Simulation summary

We ran r2SCAN+rVV10 on ZrO2 + 12.5 at.% Y (cation basis), orthorhombic Pbca, antipolar, with 3.12% of O sites empty to balance the dopant charge (lattice-matched to the polar phase's (111) plane under 0% biaxial strain, own minimum-energy orientation, cation disorder from a single Zr28Y4O62 SQS) and found that its average Bader charge of Y is 2.25 e, its average Bader charge of Zr is 2.68 e and its average Bader charge of O is -1.36 e.